Computed values

With PBEsol + harmonic transition-state theory on rescaled r²SCAN geometries and vibrations, we obtain for H_i diffusion in tungsten in No. 229 (1 × 10⁵ Pa H2, excl. tunneling, ideal dilute solution assumed with no compound forming) (remark: the same calculation in r2SCAN missed its lab check on activation energies) a common logarithm of the permeability coefficient in atoms per metre per second at 100 °C of 4.7, a common logarithm of the permeability coefficient in atoms per metre per second at 400 °C of 11.1 and a common logarithm of the permeability coefficient in atoms per metre per second at 800 °C of 14.1. With CCSD(T)//ωB97X-D3(BJ), we obtain for electron attachment to an isolated (CF3)2CHOH molecule with dissociation into neutral CF3CHCF3 and the OH⁻ anion (parent molecule: hexafluoroisopropanol) (remark: not checked against measurements) a thermochemical threshold Eth(0 K) of 2.31 eV. Calculations on the reaction Hf(NMe2)4 → C8H23HfN4* + H* (by C-H scission; Hf(NMe2)4 = tetrakis(dimethylamido)hafnium) at a full inhibitor layer of pyridine (bound by pyridine → pyridine*; 2.5 per nm²) on bare Ru(0001) slab (1.57 nm² slab cell, gas phase at 10 Pa) with transition-state theory on r²SCAN+rVV10 (remark: not checked against measurements; an unconfirmed saddle; the inhibitors move aside, over an unknown barrier; with estimated vibrations) yield an Arrhenius activation energy of the reaction from the adsorbed state at 250 °C of 0.87 eV, a log10(ν / s⁻¹) of the reaction out of the adsorbed state at 250 °C of 8.6, a log10(k/s⁻¹) from the adsorbed state at 250 °C of 0.2, a log10 kr (reverse reaction, kr in s⁻¹) at 250 °C of 8.5 and a log10 of the fraction of impinging molecules that react at 250 °C of -10.7. With LAK on r²SCAN geometries, we obtain for a Zn atom (bonded to 5 O; 3.93 Å from the defect) at an O vacancy holding one H (charge +1; as H on metal; the missing O was bonded to 2 In, 1 Ga and 1 Zn; nearest metals Ga at 1.8 Å, Zn at 2.0 Å, In at 2.5 Å, In at 3.1 Å and In at 3.7 Å) in reduced-density amorphous InGaZnO4 (ρ = 5.24 g cm⁻³) (remark: such values missed their lab check; a learned potential made the glass) a C_Q(⁶⁷Zn) of 5.9 MHz. Calculations on an isolated neutral Zr–Ru atom pair (Φ = V/VC, with VC the bare-nucleus Coulomb repulsion, lowest electronic state found) with scalar-relativistic r²SCAN (remark: not checked against measurements) yield a φ(r = 0.7 Å) of 0.0237, a φ(r = 0.8 Å) of 0.0162 and a φ(r = 0.9 Å) of 0.0108. With HSE06, we obtain for a nearest-neighbor V_O–V_Sn pair in rutile tin dioxide (charge -1, spin 1/2, about C1 symmetry, nucleus: Sn with 6 O at 2.02 to 2.08 Å, 2.07 Å from the atom with the most spin) (remark: the isotropic part lacks core polarization) an isotropic ¹¹⁹Sn hyperfine coupling constant A_iso of 232 MHz and an A_dip(¹¹⁹Sn) (A∥ = A_iso + 2A_dip) of 5.41 MHz. With PBEsol on r²SCAN geometries, we obtain for amorphous W36Si14N50 with one W atom replaced by Ir (averaged over sites) (remark: not checked against measurements; a learned potential made the glass; some hops don't start from their lowest state; only 2 sites gave a value; sites were chosen for an easy hop of the host's atom) a binding energy to a neighboring W vacancy (positive = attractive) of -0.14 eV. With r²SCAN+rVV10, we obtain for a C atom (in C2H5; bonded to 3 H and C) of reacted GaEt3 (split into C4H10Ga (on O) and C2H5 (on Si)) on dried amorphous SiO2, with strained, exposed Si and 1.4 free OH per nm² (coverage 0.69 per nm²) (remark: one small patch, and a learned potential made the glass; the surface is metastable, as it has a lower form; other products may be lower) a length of the C–H bond of 1.09 angstrom, a C–C bond length of 1.53 angstrom and a height relative to the topmost heavy atom of the surface before adsorption of 1.1 angstrom. Calculations on a Ga atom (bonded to 5 O; 3.99 Å from the defect) at an O vacancy holding one H (charge +1; as H on metal; the missing O was bonded to 2 Ga and 1 Zn; nearest metals Ga at 1.8 Å, Zn at 1.9 Å, Zn at 2.5 Å, Ga at 3.2 Å and Zn at 3.6 Å) in a-Ga-Zn-O (cation ratio Ga:Zn = 1:2) with LAK on r²SCAN geometries (remark: such values missed their lab check; a learned potential made the glass; includes a lasting rearrangement of the glass; the sign means little, as η is near 1) yield a ⁷¹Ga NMR quadrupolar coupling parameter C_Q of -31.1 MHz. With LAK, we obtain for N on O's site in a stack of amorphous ZrO2 between TiN(001) electrodes with 5.2 more O per nm² (2.0 Å from the electrode's outer plane at interface 1, at a site bonded to 1 Ti + 2 Zr, 8.6×10¹³ per cm²) (remark: one site in one model; only its sign was checked against measurements) a change in the barrier to electrons at the gate electrode (positive when the effective work function goes up) of 0.12 eV. With scalar-relativistic MP2, we obtain for an isolated neutral Rb–Tc atom pair (lowest-energy electronic solution found, head-on encounter, energy as ECM) (remark: not checked against measurements) a minimum approach distance at an energy of 3 eV of 1.982 angstrom, a minimum approach distance at an energy of 10 eV of 1.682 angstrom, a minimum approach distance at an energy of 30 eV of 1.432 angstrom, a minimum approach distance at an energy of 100 eV of 1.149 angstrom, a minimum approach distance at an energy of 300 eV of 0.905 angstrom and a minimum approach distance at an energy of 1000 eV of 0.650 angstrom. With HSE06 (partly with r²SCAN force constants) + T-matrix and Boltzmann transport, we obtain for Se on O's site in bixbyite In2O3 in Ia-3 (neutral, 1e20 defects/cm³, 300 K, relaxation-time approximation) (remark: the same calculation in r2SCAN missed its lab check) a frequency below which phonons contribute 50% of κL of 1.2 THz and a phonon mean free path at 50% cumulative thermal conductivity of 170 nm. Calculations on a C atom (bonded to 3 H and C; one of 3 alike) of intact adsorbed AlEt3 on Ir(111), with a quarter layer of O in fcc hollows (2×2) (coverage 0.98 per nm²) with r²SCAN ΔSCF on r²SCAN+rVV10 geometries (remark: its lab check passed, but had no case like this; at best metastable, as a reacted form is lower) yield a C 1s core-level binding energy relative to EF (calibrated against one experimental peak) of 283.31 eV. Calculations on Pd_Si in β-silicon nitride in No. 176 (total magnetic moment 3 μB for q = -1 and 2 μB for q = -2) with DD-r²SCAN (remark: the spin is unsure; such values missed their lab check) yield an E_rel (q = -1, from the q = -2 geometry) of 0.73 eV, a Huang–Rhys factor on the q = -1 potential energy surface, starting from the q = -2 structure of 19, an energy of the effective phonon mode at charge -1, 1D configuration coordinate for the -1/-2 transition of 31 meV, an E_rel (q = -2, from the q = -1 geometry) of 0.72 eV, a Huang–Rhys factor on the q = -2 potential energy surface, starting from the q = -1 structure of 18 and an energy of the effective phonon mode at charge -2, 1D configuration coordinate for the -1/-2 transition of 31 meV. Calculations on cleavage of the Al–N(CH3)2 bond in adsorbed Al(N(CH3)2)(CH3)2, yielding Al(CH3)2* + N(CH3)2*, on Al/Sc-terminated Al3Sc(111) with rev-vdW-DF2 (remark: this method puts whole depositions too far uphill) yield a reaction energy with each species adsorbed separately of 0.20 eV. Calculations on the Ruddlesden-Popper phase Sr3Ti2O7 ((001)-oriented film under +1% biaxial strain, space group I4/mmm) with r²SCAN+rVV10 (remark: not checked against measurements) yield a calculated bandgap of 2.3 eV. With optB88-vdW//rev-vdW-DF2, we obtain for CH2NCH(ads) on HfN(100) with Hf/N termination (remark: the same calculation in rev-vdW-DF2 missed its lab check; the program warned about an electronic state) a formation energy taking CH4(g), NH3(g) and H2(g) as reference states of 2.31 eV. With PBEsol (partly with r²SCAN force constants) + T-matrix and Boltzmann transport, we obtain for Au_C in 4H-silicon carbide (polytype 4H, site C_h, q = +3, N_def = 1E20 cm^-3, T = 300 K, BTE-RTA, carrier scattering excluded) (remark: the same calculation in r2SCAN missed its lab check on dopants that give free carriers; the defect's scattering is probably a little low; from a small supercell, whose images affect the defect strongly) a frequency below which phonons contribute 50% of κL of 5.3 THz and a phonon mean free path at 50% cumulative thermal conductivity of 170 nm. With ωB97M-V//PBE0-D3(BJ) in PySCF, we obtain for the gas-phase reaction Ag(dmap) → Ag + dmap (dmap: 1-dimethylamino-2-propoxo) (remark: not checked against measurements) a BDE at 298 K of 222.9 kJ mol⁻¹. With optB88-vdW//rev-vdW-DF2, we obtain for pyrite-type nickel diphosphide (remark: not checked against measurements) a ΔGf at T = 200 °C (harmonic, reference states: solid Ni, black P) of -0.361 eV per atom, a ΔGf at T = 300 °C (harmonic, reference states: solid Ni, black P) of -0.356 eV per atom and a ΔGf at T = 400 °C (harmonic, reference states: solid Ni, black P) of -0.351 eV per atom. With r2SCAN, we obtain for a Zn atom (bonded to 4 O; 3.59 Å from the defect) at an O vacancy holding one H (charge -1; as H on metal; the missing O was bonded to 2 In and 2 Zn; nearest metals Zn at 1.8 Å, In at 2.0 Å, Zn at 2.3 Å, In at 2.7 Å and In at 3.7 Å) in amorphous In-Ga-Zn oxide (In:Ga:Zn = 5:1:6) (remark: not checked against measurements; a learned potential made the glass; it may ionize in a larger cell; metals trap two of the electrons, and in HSE06 such forms are almost never as stable as charge +1; without the cell's charged background, about 0.2 eV higher per unit of positive charge; with the core hole its sign may differ) an initial-state Zn 1s binding energy relative to the average for zinc in the defect-free film of -0.15 eV and an initial-state ΔBE(Zn 1s) vs. the same atom without the defect of -0.01 eV. Calculations on an In atom (with a share of the trapped electrons; neighbours O at 2.20, 2.21, 2.33, 2.37 and 2.39 Å; nearest metal In at 3.18 Å; 2.86 Å from the defect) at interstitial H (charge -1; as a hydroxyl; nearest metals Zn at 2.5 Å, In at 2.7 Å, In at 2.7 Å, In at 2.9 Å and Ga at 3.1 Å) in amorphous indium gallium zinc oxide with an atomic ratio of In:Ga:Zn = 4:2:3 with r2SCAN (remark: such values missed their lab check, which had only other elements; a learned potential made the glass; it may ionize in a larger cell; metals trap two of the electrons, and in HSE06 such forms are almost never as stable as charge +1; the sign means little, as η is near 1) yield a ¹¹⁵In quadrupole coupling C_Q (eQV_zz/h) of 74 MHz and an EFG asymmetry parameter η of 0.94. With HSE06 at r²SCAN's lattice, we obtain for a nearest-neighbor Ge_Al–H_i pair in α-aluminum oxide (charge -1, C3 symmetry, local vibrational mode: the 2nd highest of 2, a bend or wag of H across its bonds to Ge and Al, 2-fold degenerate) a harmonic vibrational wavenumber of 1177 cm^-1. Calculations on a vacant S site near the amorphous SiO2/monolayer MoS2 interface (1.5 Å from interface 2 on the monolayer MoS2 side, 3-fold Mo-coordinated site) with r²SCAN+rVV10 (remark: one site in one model; a nearby site is lower; the defect moves or rebonds away from this site; not converged with the cell's size; a broken-symmetry spin state; the same calculation in HSE06 missed its lab check) yield an effective U for charge state 0 of 1.50 eV and an effective U for charge state -1 of 0.34 eV. Calculations on B in place of one Si atom 0.3 Å below the Si-terminated C49-TiSi2(021) surface (axes a < c < b, B relaxes off the site) with RPBE on rescaled rev-vdW-DF2 geometries (remark: the same calculation in rev-vdW-DF2 missed its lab check on pure metals; the real surface would probably be partly covered by its own adatoms) yield a B-on-Si defect formation energy E_f (chemical potentials: gas-phase BH3 − 3/2 H2 for B, elemental solid for Si) of 0.35 eV and an E_seg (vs. equivalent site 5.1 Å deep, negative when this site is preferred) of -0.17 eV. Calculations on the model's 2 Ge atoms bonded to two N and two O in the amorphous GeO2 in a stack of GeO2/Ge(001) system with nitrogen incorporation with PBEsol on HSE06 geometries (remark: atoms' shifts narrowly missed their lab check; one small model of the interface; includes this model's interface dipole) yield an average Ge 2p binding-energy shift in the initial-state approximation, referenced to the mean of the interior Ge atoms of 0.19 eV, a minimum initial-state Ge 2p core-level shift relative to the mean line inside the Ge of 0.05 eV and a highest initial-state Ge 2p XPS chemical shift from the mean peak position inside the germanium of 0.33 eV. Calculations on the gas-phase dissociative electron attachment e⁻ + MoCp(CO)(NO) → Mo(CO)(NO)⁻ + Cp with PBE0-D3(BJ)//ωB97X-D3(BJ) (remark: not checked against measurements) yield a thermochemical threshold Eth(0 K) of 3.20 eV. With r²SCAN+rVV10, we obtain for Ni on Pd(110) in pseudomorphic registry (remark: this method missed its lab check on wetting; the slab's magnetism may be an artefact; two layers have merged into one denser, buckled layer) an energy per atom to add ML 3, referenced to strain-free bulk metal of -0.08 eV. Calculations on interstitial H in amorphous In-Ga-Zn oxide (In:Ga:Zn = 1:3:6) (154-atom sample no. 1, Fermi level at the conduction band minimum, against ½H2) with HSE06 (relaxed in HSE06) (remark: a learned potential made the glass; the activation energy is too high, to judge by measurements) yield a sum of the lowest formation energy and the long-range migration barrier, charge +1 of 0.49 eV. With ωB97X-D3(BJ), we obtain for gaseous IrCl(CO)2⁺ (doublet, cation of: dicarbonylchloroiridium) an internuclear separation R(Ir–Cl) of 2.179 angstrom, a shortest Ir–C bond length (central atom to ligand) of 1.849 angstrom, a longest centre–ligand distance r_max(Ir–C) of 1.962 angstrom, a C–Ir–C angle of 89 degrees, a smallest ∠(C–Ir–Cl) of 103 degrees and a largest angle subtended at Ir by C and Cl of 157 degrees. With ωB97M-V//r²SCAN+rVV10, we obtain for the reaction BCl3(g) → BCl2* + Cl* (dissociative adsorption) at two top atoms that surface each other across a trough (bare Si and bare Si) on otherwise H-covered Si(110) (1.25 nm² cell) (remark: not checked against measurements) a reaction energy relative to the separated reactants of -2.75 eV. Calculations on SiI4 on Ni-terminated delta-Ni2Si(100) (axes b < a < c) with r²SCAN+rVV10//rev-vdW-DF2 (remark: the same calculation in rev-vdW-DF2 missed its lab check on binding energies; some starts fell apart, so it may be short-lived) yield an adsorption Gibbs free energy ΔG_ads(T, p) at T = 200 °C and p = 10 Pa, harmonic approximation of -0.81 eV, an adsorption Gibbs free energy ΔG_ads(T, p) at T = 300 °C and p = 10 Pa, harmonic approximation of -0.55 eV and an adsorption Gibbs free energy ΔG_ads(T, p) at T = 400 °C and p = 10 Pa, harmonic approximation of -0.29 eV.